DFT results

compound	space group	case	theory	remark	result
Ge2SbGaTe5	No. 156	+2.4% biaxial strain in the (0001) plane, other dimensions held	rev-vdW-DF2	doubtful: the k-mesh, or the interpolation on it, may be too coarse	D(E) averaged from about 0.2 eV below to about 0.2 eV above E_F 0.273 states/eV per atom
Ge2SSe	-	atomically thin sheet, +4% uniaxial strain along a shortest lattice vector, other dimensions held	DFT-LDA	without LO-TO splitting	maximum zone-center phonon frequency (no LO-TO splitting) 318 cm^-1
Al5AgS8	No. 216	at 3 GPa	PET-OMat-S+D3(BJ) (machine-learned potential)	-	volume per atom 17.6 Å³ per atom
CdGePAs	No. 160	-	PET-OMAD-S (machine-learned potential)	-	single-crystal elastic constant C11 56.48 GPa; single-crystal elastic constant C12 65.31 GPa; single-crystal elastic constant C13 43.46 GPa; single-crystal elastic constant C33 109.4 GPa; single-crystal elastic constant C44 22.55 GPa